Simulation summary

Crystal	Case	Method	Remark	Log10 of the uptake rate on TiN(100) over that on SiO2 (250 °C)	Log10 of the uptake rate on TiN(100) over that on SiO2 (400 °C)
clean TiN(100) vs. a-SiO2 with 4.1 OH/nm²	initial uptake of MoCl5 after the inhibitor benzotriazole (100 Pa; a full layer wherever it stays), precursor at 10 Pa	transition-state theory on rev-vdW-DF2//r²SCAN+rVV10 (no better than guessing on published processes)	this method missed its lab check on sticking probabilities; first steps on ideal surfaces, not a film's selectivity; one patch of a glass that a learned potential made; the slab has a lower form; this approach missed its lab check on selectivity; uptake on SiO2 may be too low; uptake on TiN(100) may be too low	-39.3	-30.8